DFT results

copper diphosphide (CuP2) [P2_1/c]
functional: an optimally tuned hybrid (PBE-based, with a spin-orbit correction)
calculated excess of the least direct gap over the band gap, by the optimally tuned hybrid: 0.04 eV

IrSc3C4 [C2/m]
functional: DFT (r2SCAN)
bulk modulus: 202 GPa

Mg2InPN4 [Pmn21]
functional: r2SCANh
calculated least direct gap: 3.15 eV
calculated band gap with spin-orbit coupling: 3.15 eV
density: 4.40 g/cm³
energy above competing phases: 8 meV/atom

Sc4GeS2 [Cmcm], (023) surface
functional: DFT (r2SCAN)
work function: 3.13 eV

Pd5Se8 [F-43m]
functional: r2SCAN+rVV10
calculated band gap: 0.00 eV

Sc4Sr3O9(02-27) surface [R3]
functional: DFT (r2SCAN)
surface energy: 1.19 J/m2

Co4In3Sn [R-3m]
functional: DFT (r2SCAN)
density: 9.67 g/cm³
energy above competing phases: 190 meV/atom
cohesive energy: 3.49 eV/atom
states at Fermi level: 0.45 per eV per atom

Ag2CdSiO4 [I-4], (101) surface
functional: DFT (r2SCAN)
remark: may be polar
surface energy: 0.71 J/m2

Co2FeB [Pnma]
functional: DFT (r2SCAN)
elongation of the equilibrium shape: 1.011
flatness of the equilibrium shape: 1.04
share of the equilibrium shape on its main form of face: 20 %
mean surface energy of the equilibrium shape: 2.66 J/m²
formation energy of a 5 nm particle: 0.017 eV per atom
sphericity of the equilibrium shape: 0.97

HfCrSi [Pnma], (112) surface
functional: DFT (r2SCAN)
surface energy: 2.13 J/m2

Ni3SiB(31-1) surface [C2/m], no spin
functional: DFT (r2SCAN)
work function: 5.05 eV

Lu3Ga5O12 garnet
functional: hybrid DFT (HSE06)
least vertical distance from the electrons' band to the next, near its edge, in HSE06, up to 5 eV: 1.61 eV

ZnNdAsO [P4/nmm]
functional: r2SCAN+rVV10
density: 6.87 g/cm³
energy above competing phases: -100 meV/atom

IrLa4 [Pbcm], no spin
functional: DFT (r2SCAN)
volume: 33.4 Å³/atom

InNa3S3 [C2/c]
functional: DD-r2SCANH with spin-orbit coupling
excess of the least direct gap over the band gap by DD-r2SCANH: 0.00 eV

La2URu2 [C2/c]
functional: DFT (r2SCAN)
density: 9.50 g/cm³
energy above competing phases: 4 meV/atom
cohesive energy: 5.56 eV/atom
states at Fermi level: 1.00 per eV per atom

IrTiBa3O7 [Cmcm]
functional: DFT (r2SCAN)
formation energy: -2.69 eV/atom

ordered In0.75Ga1.25O3 [Cm]
functional: DFT (r2SCAN)
bulk modulus: 159 GPa

Fe2Th2Ge2N [C2/m]
functional: DFT (r2SCAN)
volume: 17.8 Å³/atom

MoIn6O12 [R-3]
functional: hybrid DFT (HSE06)
least vertical distance from the electrons' band to the next, near its edge, in HSE06, up to 5 eV: 0.07 eV

Cd2MgTe3 [I-4m2]
functional: r2SCAN+rVV10
bulk modulus: 41 GPa

RuLa3Ge3(20-1) surface [C2/m]
functional: DFT (r2SCAN)
work function: 2.25 eV

HfOs [Pm-3m]
functional: DFT (r2SCAN)
shear modulus: 131 GPa
Young's modulus: 331 GPa

CuCdVO4 [Cmcm], neutral O vacancy, O-rich
functional: r2SCANh
formation energy: 4.26 eV